Q: What does r2SCAN+rVV10 give for MgMn<sub>3</sub>Te<sub>4</sub> in Pmma?
A: The density is 5.90 g/cm³, the energy above competing phases is 15 meV/atom and the cohesive energy is 3.44 eV/atom.

Q: What does r2SCAN+U+rVV10 give for VO (vanadium monoxide) in P6<sub>3</sub>/mmc?
A: The density is 5.63 g/cm³ and the energy above competing phases is 34 meV/atom.
Measurements on VO (cubic, defect NaCl type, Fm-3m) find a density of 5.76 g/cm³.

Q: What does DFT (r2SCAN) give for α-PbBiVO<sub>5</sub>?
A: The density is 7.03 g/cm³, the energy above competing phases is -10 meV/atom and the cohesive energy is 4.94 eV/atom.

Task: estimate the DFT (r2SCAN) result for Sr2CoMnO5 in Cm.
Answer: density 5.32 g/cm³, energy above competing phases 146 meV/atom and cohesive energy 5.14 eV/atom

Task: estimate the r2SCAN+U result for Ba2CoMnO4 in P-1.
Answer: density 5.60 g/cm³ and energy above competing phases 86 meV/atom

Q: What does DFT (r2SCAN) give for Li<sub>2</sub>Lu<sub>2</sub>ON<sub>2</sub> in R-3m?
A: The density is 8.46 g/cm³, the energy above competing phases is 112 meV/atom and the cohesive energy is 5.38 eV/atom.

Task: estimate the r2SCAN+rVV10 result for Cs4IO(IO3)3 in P1.
Answer: density 5.07 g/cm³, energy above competing phases 63 meV/atom and cohesive energy 3.16 eV/atom

Q: What does r2SCAN+rVV10 give for TlMn<sub>3</sub>AlO<sub>8</sub> in R-3m?
A: The density is 4.70 g/cm³, the energy above competing phases is 42 meV/atom and the cohesive energy is 5.17 eV/atom.

Q: What does DFT (PBE) give for CaCuBi in P6<sub>3</sub>/mmc?
A: The density is 6.81 g/cm³, the energy above competing phases is 43 meV/atom, the cohesive energy is 3.14 eV/atom and the states at Fermi level is 0.06 per eV per atom.

Task: estimate the DFT (r2SCAN) result for TiPdBe<sub>2</sub> in P6<sub>3</sub>/mmc.
Answer: density 5.95 g/cm³, energy above competing phases 130 meV/atom, cohesive energy 4.40 eV/atom and states at Fermi level 0.42 per eV per atom

Task: estimate the DFT (r2SCAN) result for Cr<sub>4</sub>OS<sub>5</sub> in C2.
Answer: density 4.10 g/cm³, energy above competing phases 126 meV/atom and cohesive energy 4.31 eV/atom

Task: estimate the DFT (PBE) result for SrAg4As2 in R-3m.
Answer: density 7.41 g/cm³, energy above competing phases 22 meV/atom, cohesive energy 2.84 eV/atom and states at Fermi level 0.10 per eV per atom

Q: What does DFT (PBE) give for chalcopyrite LiInS2 in I-42d?
A: The density is 3.30 g/cm³ and the cohesive energy is 3.46 eV/atom.
Measurements on LiInS2 (orthorhombic, Pna21) find a density of 3.54 g/cm³.

Q: What does DFT (r2SCAN) give for Bi<sub>4</sub>O<sub>7</sub> in P-1?
A: The density is 9.15 g/cm³, the energy above competing phases is -13 meV/atom and the cohesive energy is 3.83 eV/atom.

Q: What does r2SCAN+rVV10 give for Pb<sub>7</sub>Br<sub>3</sub>Cl<sub>11</sub> in Pm?
A: The density is 5.99 g/cm³ and the cohesive energy is 3.28 eV/atom.

Q: What does r2SCAN+rVV10 give for AgBiOI<sub>2</sub> in P4/nmm?
A: The density is 7.28 g/cm³, the energy above competing phases is 22 meV/atom and the cohesive energy is 3.04 eV/atom.

Q: What does r2SCAN+rVV10 give for K<sub>2</sub>HfF<sub>6</sub> (potassium fluorohafnate) in Cmcm?
A: The density is 4.92 g/cm³, the energy above competing phases is -22 meV/atom and the cohesive energy is 5.29 eV/atom.
In experiments on K2HfF6 (C2/c), the density is 4.76 g/cm³.

Q: What does r2SCAN+rVV10 give for AlP<sub>3</sub>O<sub>9</sub> (aluminum metaphosphate) in P2<sub>1</sub>/c?
A: The density is 2.14 g/cm³, the energy above competing phases is 22 meV/atom and the cohesive energy is 5.65 eV/atom.
Measurements on AlP3O9 (phase not stated) find a density of 2.779 g/cm³ (298 K, tetragonal).

Task: estimate the DFT (r2SCAN) result for La2MgP2 in I4/mmm.
Answer: density 4.28 g/cm³, cohesive energy 4.59 eV/atom and states at Fermi level 0.26 per eV per atom

Task: estimate the DFT (r2SCAN) result for LaBe2N2 in I4/mcm.
Answer: density 5.17 g/cm³, cohesive energy 5.45 eV/atom and states at Fermi level 0.22 per eV per atom

Q: What does r2SCAN+rVV10 give for K<sub>2</sub>PtAs<sub>2</sub>Se<sub>6</sub> in P-3?
A: The density is 5.08 g/cm³, the energy above competing phases is 20 meV/atom and the cohesive energy is 3.37 eV/atom.

Q: What does DFT (PBE) give for CsUO<sub>3</sub>Cl in P2<sub>1</sub>/m?
A: The density is 5.19 g/cm³, the energy above competing phases is -1 meV/atom and the cohesive energy is 5.68 eV/atom.

Q: What does DFT (PBE) give for YCuSi in P-62m?
A: The density is 5.51 g/cm³, the cohesive energy is 4.71 eV/atom and the states at Fermi level is 0.16 per eV per atom.

Q: What does DFT (r2SCAN) give for ZrRhPb in F-43m?
A: The density is 10.11 g/cm³, the energy above competing phases is 32 meV/atom, the cohesive energy is 5.20 eV/atom and the states at Fermi level is 1.56 per eV per atom.